r2SCAN meta-GGA gives Ho3CoO6 [R-3] a density ρ of 8.46 g/cm^3 and an E_compound − E_competing phases of 57 meV per atom.
r2SCAN meta-GGA gives Sc₄Se₃S₂ [#12] a density ρ of 4.12 g/cm^3, an E_compound − E_competing phases of 37 meV per atom, a cohesive energy E_c of 5.31 eV atom⁻¹ and a DOS at the Fermi level of 0.42 per eV per atom.
r2SCAN meta-GGA gives ordered Hf₀.₅Zr₀.₅TiP [#107] a density ρ of 7.28 g/cm^3, an E_compound − E_competing phases of 9 meV per atom, a cohesive energy E_c of 5.94 eV atom⁻¹ and a DOS at the Fermi level of 0.42 per eV per atom.
r2SCAN meta-GGA gives SmZrF₇ [#4] a density ρ of 4.27 g/cm^3 and an E_compound − E_competing phases of 27 meV per atom.
r2SCAN meta-GGA predicts that TiTa₄W₃ [#123] has a density ρ of 16.24 g/cm^3, an E_compound − E_competing phases of 57 meV per atom, a cohesive energy E_c of 7.55 eV atom⁻¹ and a DOS at the Fermi level of 1.07 per eV per atom.
r2SCAN+rVV10 gives KBaW3O10 [C2/m] (no spin) a density ρ of 7.43 g/cm^3, a cohesive energy E_c of 6.31 eV atom⁻¹ and a DOS at the Fermi level of 0.064 per eV per atom.
r2SCAN+rVV10 gives RbTlSiS₃ [#12] a density ρ of 4.14 g/cm^3, an E_compound − E_competing phases of -7 meV per atom and a cohesive energy E_c of 3.89 eV atom⁻¹.
r2SCAN+rVV10 gives CaGa₂Se₄ [#82] a density ρ of 4.54 g/cm^3, an E_compound − E_competing phases of 53 meV per atom and a cohesive energy E_c of 3.85 eV atom⁻¹. Experimentally, CaGa2Se4 (BaIn2Se4 type, Fddd) has a density of 4.68 g/cm³ (directly measured density).
r2SCAN meta-GGA gives Th₂C₂As [#15] a density ρ of 9.13 g/cm^3, an E_compound − E_competing phases of -47 meV per atom, a cohesive energy E_c of 6.92 eV atom⁻¹ and a DOS at the Fermi level of 0.16 per eV per atom.
DFT (PBEsol) gives ZrGeSb [#129] a density ρ of 7.69 g/cm^3, an E_compound − E_competing phases of 2 meV per atom and a DOS at the Fermi level of 0.33 per eV per atom.
r2SCAN meta-GGA predicts that CaAg2Ge2 [I4/mmm] has a density ρ of 6.54 g/cm^3, an E_compound − E_competing phases of 14 meV per atom, a cohesive energy E_c of 3.44 eV atom⁻¹ and a DOS at the Fermi level of 0.27 per eV per atom.
DFT (PBEsol) gives HfTiAl [#194] a density ρ of 7.86 g/cm^3, an E_compound − E_competing phases of 96 meV per atom and a DOS at the Fermi level of 1.03 per eV per atom.
r2SCAN meta-GGA gives PrZn2Ge2 [I4/mmm] a density ρ of 7.11 g/cm^3, an E_compound − E_competing phases of 43 meV per atom and a DOS at the Fermi level of 0.37 per eV per atom.
DFT (PBEsol) gives La2Ru2Si2C [C2/m] a density ρ of 7.05 g/cm^3, an E_compound − E_competing phases of -14 meV per atom and a DOS at the Fermi level of 0.36 per eV per atom.
optB86b-vdW gives La₂N [#166] a density ρ of 6.31 g/cm^3, an E_compound − E_competing phases of 45 meV per atom and a DOS at the Fermi level of 1.14 per eV per atom.
r2SCAN meta-GGA gives Hf₂Nb₂C₃ [#166] a density ρ of 10.40 g/cm^3, an E_compound − E_competing phases of 8 meV per atom, a cohesive energy E_c of 7.80 eV atom⁻¹ and a DOS at the Fermi level of 0.24 per eV per atom.